Calculated properties

Formula  Space group  Method  Calculated band gap with spin-orbit coupling [eV]
Au2SnTe3  Imm2  r2SCAN+rVV10  0.00